Within harmonic transition-state theory on r2SCAN+rVV10//rev-vdW-DF2, the reaction Ru(C6H6)(chd)* → Ru(cyclo[CH2CHCHCHCHCH])(C6H6)* + H* on Al/Ru-terminated RuAl(110) (chd: 1,3-cyclohexadiene) (remark: the same calculation in rev-vdW-DF2 missed its lab check on barriers; an adsorbate's ring lies on the surface, and has nearly left its metal; the barrier may be too low, as DFT didn't follow the whole path; the slab's lower magnetic state isn't used) is found to have a log10 of the reverse rate coefficient in s⁻¹ per surface site at 300 °C, for unit coverages of the reacting species of -11.5.
Within harmonic transition-state theory on optB88-vdW//rev-vdW-DF2, the reaction CH3CH2I* → CH2CH2I* + H* on Mo(110) precovered with 1.8 CH2CHCHCH2 per nm² (1.12 nm² cell) (remark: the same calculation in rev-vdW-DF2 missed its lab check on clean surfaces' barriers; an adsorbed state may be short-lived; the layer has a lower arrangement that the search missed; the saddle is mainly another motion than the bond's breaking; further bonds break past the saddle) is found to have a log10 of the reverse rate coefficient in s⁻¹ per surface site at 300 °C, for unit coverages of the reacting species of 8.3.
Within harmonic transition-state theory on r2SCAN+rVV10//rev-vdW-DF2, Ni(C₂H₄)Cl* → NiCl* + C₂H₄* on Al-terminated Ni₂Al₃(101̄1) (remark: the same calculation in rev-vdW-DF2 missed its lab check on barriers; the barrier may be too low, as DFT didn't follow the whole path) is found to have a log10 of the reverse rate coefficient in s⁻¹ per surface site at 300 °C, for unit coverages of the reacting species of 2.4.
*O₃ → *O₂ + *O on CO*-precovered Rh(111), 9.9 CO* nm⁻² (1.01 nm² cell) was studied in harmonic transition-state theory on r2SCAN+rVV10//rev-vdW-DF2 (remark: the same calculation in rev-vdW-DF2 missed its lab check on clean surfaces' barriers; the slab's lower magnetic state isn't used), where its log10 of the reverse rate coefficient in s⁻¹ per surface site at 300 °C, for unit coverages of the reacting species equals -5.0 and its log₁₀ of the reaction probability per gas-surface collision at 300 °C, without blocking by the layer equals 0.0.
Within harmonic transition-state theory on r2SCAN+rVV10//rev-vdW-DF2, the reaction AlH2(dmap)* → AlH2* + dmap* on Al/Cu-terminated θ-CuAl2(101) (dmap: 1-dimethylamino-2-propoxide) (remark: the same calculation in rev-vdW-DF2 missed its lab check on barriers; the barrier may be far too high, as the path may not begin at the reactant's lowest pose; DFT didn't follow the whole path) is found to have a log10 of the reverse rate coefficient in s⁻¹ per surface site at 300 °C, for unit coverages of the reacting species of 8.0 and a log10 of the reactive uptake coefficient per gas-surface collision at T = 300 °C of 0.0.
Within harmonic transition-state theory on rev-vdW-DF2, the surface reaction N₂H₄(ads) + I(ads) → NH₂NH(ads) + HI(ads) on Cu(111) (remark: this method missed its lab check on barriers; the path's real top is probably higher; only an estimate, as no saddle converged) is found to have a log10 of the reverse rate coefficient in s⁻¹ per surface site at 300 °C, for unit coverages of the reacting species of 12.2.
Al(CH₃)₃(ads) → Al(CH₃)₂(ads) + CH₃(ads) on Al₃Ti(110) (Al termination, F precoverage 15.0 nm⁻²) (1.4 nm² cell) was studied in harmonic transition-state theory on optB88-vdW//rev-vdW-DF2 (remark: the same calculation in rev-vdW-DF2 missed its lab check on clean surfaces' barriers; the surface itself rearranges; the layer rearranges into a lower form than its reference; the layer has a lower arrangement that the search missed; the saddle has no imaginary mode on a rigid slab; may include a further rebuilding of the surface; the saddle is mainly another motion than the bond's breaking), where its log10 of the reverse rate coefficient in s⁻¹ per surface site at 300 °C, for unit coverages of the reacting species equals -6.9.
SiI₃OCH₃* → SiI₂OCH₃* + I* on Si-terminated HfSi(210) (b < c < a) was studied in harmonic transition-state theory on optB88-vdW//rev-vdW-DF2 (remark: the same calculation in rev-vdW-DF2 missed its lab check on barriers; it probably has a faster way to split), where its log10 of the reverse rate coefficient in s⁻¹ per surface site at 300 °C, for unit coverages of the reacting species equals 5.2 and its log10 of the reactive uptake coefficient per gas-surface collision at T = 300 °C equals 0.0.
Within harmonic transition-state theory on RPBE//rev-vdW-DF2, the reaction Si₂H₆* + F* → SiH₃SiH₂* + HF* on Si-terminated Mo₅Si₃(110) (remark: an earlier saddle may be higher; a reactant or product has no intact minimum) is found to have a log10 of the reverse rate coefficient in s⁻¹ per surface site at 300 °C, for unit coverages of the reacting species of 8.0.
Within harmonic transition-state theory on rev-vdW-DF2, the reaction RuCl2(CO)3* + Al* → RuCl(CO)3* + AlCl* on Ru(0001) (remark: this method missed its lab check on barriers; a ligand is bound by another atom than usual) is found to have a log10 of the reverse rate coefficient in s⁻¹ per surface site at 300 °C, for unit coverages of the reacting species of 2.3.
Within harmonic transition-state theory on RPBE//rev-vdW-DF2, the reaction IrCp(CO)2* + H* → Ir(CO)2* + CpH* on Ir(100) (remark: the path may rise further; only an estimate, as no saddle converged) is found to have a log10 of the reverse rate coefficient in s⁻¹ per surface site at 300 °C, for unit coverages of the reacting species of 0.9.
Within harmonic transition-state theory on RPBE//rev-vdW-DF2, the decomposition of chemisorbed or physisorbed SiCl₃F to surface-bound SiCl₃ and F on Co/Si-terminated CoSi₂(110) (remark: the path may rise further; only an estimate, as no saddle converged) is found to have a log10 of the reverse rate coefficient in s⁻¹ per surface site at 300 °C, for unit coverages of the reacting species of 1.9 and a log10 of the reactive uptake coefficient per gas-surface collision at T = 300 °C of -14.4.
Cl–H bond scission of HCl* to Cl* + H* over the Al termination of NiAl(100) was studied in harmonic transition-state theory on optB88-vdW//rev-vdW-DF2 (remark: the same calculation in rev-vdW-DF2 missed its lab check on barriers; probably too high; no saddle, as the path falls straight to the products; a reactant or product has no intact minimum), where its log10 of the reverse rate coefficient in s⁻¹ per surface site at 300 °C, for unit coverages of the reacting species equals -4.5.
Within harmonic transition-state theory on RPBE//rev-vdW-DF2, Si₃H₈* → SiH₃SiHSiH₃* + H* on the Si-terminated tetragonal MoSi₂(112) surface with 4.0 N(CH₃)₂/nm² preadsorbed (1.24 nm² cell) is found to have a log10 of the reverse rate coefficient in s⁻¹ per surface site at 300 °C, for unit coverages of the reacting species of 3.0 and a log₁₀ of the reaction probability per gas-surface collision at 300 °C, without blocking by the layer of -28.5.
Within harmonic transition-state theory on rev-vdW-DF2, the reaction Si2H6* → SiH3SiH2* + H* on Si-terminated NiSi2(111) precovered with 5.2 CH2CHCH2 per nm² (1.15 nm² cell) (remark: this method missed its lab check on clean surfaces' barriers; the surface itself rearranges; the layer rearranges into a higher form than its reference, and a lower one may exist; the layer has a lower arrangement that the search missed; counts from the reactant's rearranged layer; the search may have missed a lower arrangement of the layer) is found to have a log10 of the reverse rate coefficient in s⁻¹ per surface site at 300 °C, for unit coverages of the reacting species of -0.4.
the reaction Si3H8* → SiH3SiH2* + SiH3* on Si-terminated NbSi2(10-12) precovered with 7.8 CH3 per nm² (1.53 nm² cell) was studied in harmonic transition-state theory on optB88-vdW//rev-vdW-DF2 (remark: the same calculation in rev-vdW-DF2 missed its lab check on clean surfaces' barriers; the surface itself rearranges; the layer rearranges into a higher form than its reference, and a lower one may exist; the saddle has no imaginary mode on a rigid slab; may include a further rebuilding of the surface; further bonds break past the saddle), where its log10 of the reverse rate coefficient in s⁻¹ per surface site at 300 °C, for unit coverages of the reacting species equals 0.3.